Simulation summary

1. (11-20) PdCu4Cd4In surface (space group R3m, #160): r²SCAN surface energy per unit area 0.98 J/m^2
2. RuAsSe (space group P21/c): r²SCAN+rVV10 shear modulus 104 GPa, modulus of elasticity in tension 254 GPa
3. PrAc2RhO7 (space group Cmcm): r²SCAN volume per atom 15.0 Å³ per atom
4. Pd12P2H5 (space group Pmm2, #25), spin-orbit: if heavy: isotropic Eliashberg theory in r²SCAN Tc (isotropic Migdal–Eliashberg) 9.4 K
5. SOF2 (space group P21/c), (001) surface: r²SCAN+rVV10 E_vac − E_VBM 8.34 eV
6. Tl3Cu5O4 (space group P21/c): r²SCAN+U volume per atom 18.1 Å³ per atom
7. SrPbZnWO6 (space group I-4, #82), gap: HSE06, wavelength: 248, period: 100, width: 30, height: 150: PBEsol with the gap of HSE06, with independent particles thin-film refractive index (n) at λ = 248 nm 3.33, film extinction coefficient at 248 nm 1.06
8. LaInSe2 (space group Amm2): r²SCAN+rVV10 theoretical density 6.53 g/cc, signed distance to the hull of all other phases (positive above) 22 meV/atom, cohesion energy 4.68 eV per atom
9. Be4Si11H21 (space group P-1, #2): HSE06 theoretical band gap 3.12 eV
10. Na2TlBi (space group Fm-3m, #225): r²SCAN+rVV10 theoretical density 6.99 g/cc, signed distance to the hull of all other phases (positive above) -23 meV/atom, cohesion energy 2.16 eV per atom
11. RbBaBi (space group P-62m): r²SCAN magnetization M 0.00 μ_B/atom
12. PtV2Se6 (space group C2/m, #12): r²SCAN+rVV10 compression modulus 44 GPa